Mg3Ni2In2 (R-3m), (10-11) surface, 11.5 Å film
functional: DFT (PBEsol)
remark: doubtful: the cells may differ in a second way, such as a distortion that only some of them made, so their differences needn't come from the stated change
E_vac − EF: 3.52 eV

Cu4Mg2Ca (I4/mmm, #139)
functional: SG4
average DOS within approximately ±0.2 eV of the Fermi level: 0.347 states/eV per atom

Al2NP (Pmc21, #26), (110) slab, film thickness 15.1 Å
functional: HISS
theoretical min. direct gap: 2.680 eV

UWB4 (Cmmm), neutral B vacancy (site 1 of 3), 24-atom cell
functional: OFR2
remark: doubtful
net μ_spin per cell: 4.084 μB

L21 AlCo2Ta, (110) slab, film thickness 6.2 Å
functional: r2SCAN meta-GGA
magnetic moment per atom: 0.29 μB/atom

cubic calcium metasilicate perovskite (Pm-3m, #221), substitutional Sr on the Ca site, 1/8 substitution
functional: r2SCAN meta-GGA
theoretical widest band gap in the vicinity of the Fermi level: 4.740 eV
theoretical energy gap between occupied and unoccupied states: 4.740 eV

BaSc2S3 (P-3m1), (11-20) surface, 7.6 Å film
functional: SevenNet-0 (machine-learned potential)
surface formation energy: 0.48 J/m2

ZnRh5 (P4/mmm, #123), (101) slab, film thickness 10.5 Å
functional: r2SCAN meta-GGA
surface formation energy: 2.32 J/m2

gallium trifluoride (GaF3) (R-3m, #166)
functional: HSE06 hybrid DFT
remark: doubtful
hole eff. mass (directional harmonic avg.): 2.395 m_e

BiHgAs (R3m, #160), (11-20) slab, film thickness 6.0 Å
functional: PET-OMAD-S (machine-learned potential)
surface formation energy: 0.37 J/m2

yttrium fluoroselenide (YSeF) (P63/mmc, #194), (11-20) slab, film thickness 5.9 Å
functional: HISS
theoretical Eg: 3.55 eV

LuNbO4 (C2/m), (110) surface, 11.3 Å film
functional: HSE06 hybrid DFT
theoretical Eg: 5.36 eV